Calculated properties

| Crystal | System | Functional | Remark | Saddle-point energy referenced to the lone neutral dangling bond, a free H2 molecule and a hole at the In0.5Ga0.5As VBM [eV] | E_final − [E(isolated DB⁰) + E(H2, gas) + E(h⁺ at In0.5Ga0.5As VBM)] [eV] |
|---|---|---|---|---|---|
| dangling bond of As3≡Ga• type near the In0.5Ga0.5As(110)/Al2O3 interface | 1.2 Å into the In0.5Ga0.5As from interface 1, the upper (110) face of In0.5Ga0.5As against Al2O3, total charge +1, reaction: Ga-H + H in a bond of the channel → bare Ga + H2 | DFT-r2SCAN | one path at one site in one model; the bonds that change differ from those named; not checked against measurements | 0.63 | -0.60 |